| crystal | space group | system | theory | remark | result |
|---|---|---|---|---|---|
| amorphous In-Ga-Zn-O (In:Ga:Zn = 5:1:3) | - | O atom (of a hydroxyl; neighbours Zn at 2.09 Å (which has 4 O), Zn at 2.10 Å (4 O), In at 2.21 Å (5 O); H at 0.983 Å; 0.98 Å from the defect) at an O vacancy holding two H (charge +2; as one H on metal and a hydroxyl; the missing O was bonded to 3 In and 1 Ga; nearest metals Ga at 1.8 Å, In at 2.3 Å, In at 2.3 Å, In at 2.3 Å and In at 3.5 Å) | r2SCAN ΔSCF | a learned potential made the glass; without the cell's charged background, about 0.2 eV higher per unit of positive charge | O 1s chemical shift in binding energy, referenced to the average of all O sites in the defect-free film 1.59 eV |
| a-InGaZnO<sub>4</sub> functionalized with OH at 6.9 groups/nm² | - | O atom (bonded to H and C; donating an H bond to O) of intact adsorbed hexafluoroacetylacetone (enol), coverage 0.86 per nm² | r2SCAN ΔSCF on r2SCAN+rVV10 geometries | not checked against measurements; one small patch, and a learned potential made the glass; the surface is metastable, as it has a lower form; at best metastable, as a reacted form is lower; a bond of the surface opens | core-level O 1s binding-energy shift (relative to O bonded to H and C in gaseous Hhfac) -2.57 eV; initial-state part of the O 1s shift (relative to O bonded to H and C in gaseous Hhfac) -1.65 eV; final-state (screening) part of the O 1s shift (relative to O bonded to H and C in gaseous Hhfac) -0.92 eV |
| Ir(111), with a quarter layer of O in fcc hollows (2×2) | - | O atom (bonded to H and C; donating an H bond to O) of intact adsorbed HCOOH, coverage 0.98 per nm² | PBEsol ΔSCF on r2SCAN+rVV10 geometries | not checked against measurements | O 1s CLS with the bare substrate's work function added, vs. gaseous HCOOH (O site bonded to H and C) -1.88 eV |
| amorphous In<sub>3</sub>GaZn<sub>2</sub>O<sub>8</sub> with an amorphous Al<sub>2</sub>O<sub>3</sub> overlayer | - | O atom (bonded to 2 Ga at 1.79 to 2.01 Å and 1 Zn at 1.95 Å; 3.5 Å from the defect's centre; 1.5 Å into the amorphous In3GaZn2O8 from the interface) at an O vacancy (charge +2; 0.1 Å into the amorphous In3GaZn2O8 from the interface) in a stack | HSE06 ΔSCF | atoms' shifts narrowly missed their lab check; one small model of the interface; includes a wider rearrangement of the stack; atoms move off their sites | O 1s CLS vs. mean BE inside defect-free a-In<sub>3</sub>GaZn<sub>2</sub>O<sub>8</sub> 0.61 eV |
| amorphous SiO2 on rutile SnO2(101) | - | O atom (bonded to 2 Si at 1.62 to 1.63 Å with an angle of 152°; 5.0 Å into the amorphous SiO2 from the interface) in a stack | r2SCAN ΔSCF on HSE06 geometries | atoms' shifts narrowly missed their lab check; one small model of the interface; includes this model's interface dipole | core-level O 1s binding-energy shift (relative to the mean line inside the rutile SnO2) 1.24 eV |
| amorphous HfO<sub>2</sub> sandwiched between TiN(001) electrodes with 5.2 additional O atoms/nm² | - | O atom (bonded to 1 Ti at 1.96 Å and 2 Hf at 2.09 to 2.24 Å; 2.3 Å from the defect's centre; 2.1 Å into the amorphous HfO2 from the electrode's outer plane) at an O vacancy (2.1 Å into the amorphous HfO2 from the electrode's outer plane) in a stack | r2SCAN ΔSCF | atoms' shifts narrowly missed their lab check; one small model of the interface; the stack has a lower, rebuilt form; the shift's zero is unsure by a few tenths of an eV | O 1s binding energy shift with respect to the average in defect-free amorphous HfO<sub>2</sub> at 3–5.5 Å from the metal 0.53 eV |
| alpha-quartz silica | - | As<sub>Si</sub> defect, charge +1, atom: O with 1 As at 1.68 Å and 1 Si at 1.68 Å, 1.7 Å from the defect | PBEsol ΔSCF on r2SCAN geometries | such values missed their lab check | O 1s binding energy shift with respect to the pristine bulk 1.96 eV |
| amorphous In-Ga-Zn-O (In:Ga:Zn = 1:4:1) | - | O atom (neighbours Ga at 1.83 Å (which has 4 O), Ga at 1.92 Å (4 O), Ga at 2.15 Å (5 O)), defect-free, quenched sample 2 | r2SCAN ΔSCF | not checked against measurements; a learned potential made the glass | O 1s chemical shift in binding energy, referenced to the average of all O sites in the defect-free film 0.12 eV |
| β-gallium oxide | C2/m | nearest-neighbor V<sub>O</sub>–V<sub>Ga</sub> pair, charge -1, on the Ga site with 4 O at 1.84 to 1.87 Å, the Ga site with 4 O at 1.84 to 1.87 Å, the O site with 3 Ga at 1.84 to 1.94 Å and the Ga site with 4 O at 1.84 to 1.87 Å, atom: O with 3 Ga at 1.89 to 1.94 Å, 2.0 Å from the defect | r2SCAN ΔSCF | such values missed their lab check | O 1s binding energy shift with respect to the corresponding site in the pristine bulk -1.65 eV; O 1s binding energy minus its site-averaged value in the defect-free lattice -1.54 eV; initial-state contribution to the O 1s core-level shift relative to the same site in the perfect crystal -1.72 eV; ΔE<sub>B</sub>(O 1s) due to final-state effects (vs. the same site in the pristine host) 0.07 eV |
| amorphous In-Ga-Zn-O (In:Ga:Zn = 3:2:1) | - | O atom (neighbours Ga at 1.92 Å (which has 3 O), In at 2.13 Å (6 O), In at 2.16 Å (5 O); 3.0 Å from the defect) at an O vacancy (charge 0; the missing O was bonded to 3 In and 1 Ga; nearest metals Ga at 1.4 Å, In at 1.8 Å, In at 2.3 Å, In at 2.9 Å and Ga at 3.7 Å) | r2SCAN ΔSCF | not checked against measurements; a learned potential made the glass; the structure isn't a minimum in HSE06 | O 1s chemical shift in binding energy, referenced to the average of all O sites in the defect-free film -0.19 eV |
| bare (111)-oriented copper surface | - | O atom (bonded to C, and to Cu of the surface) of intact adsorbed acetone, coverage 1.14 per nm² | RPBE ΔSCF on r2SCAN+rVV10 geometries | not checked against measurements | core-level O 1s binding-energy shift (relative to O bonded to C in gaseous acetone, after adding the adsorbate-free surface's work function) -1.42 eV |
| bare W(110) | - | O atom (bonded to C, and to W of the surface) of intact adsorbed Mo(CO)6, coverage 0.88 per nm² | RPBE ΔSCF on r2SCAN+rVV10 geometries | not checked against measurements; at best metastable, as a reacted form is lower | shift in oxygen 1s binding energy, referred to the vacuum level by adding the adsorbate-free surface's work function, from that of oxygen bonded to carbon in molybdenum hexacarbonyl vapor -4.23 eV |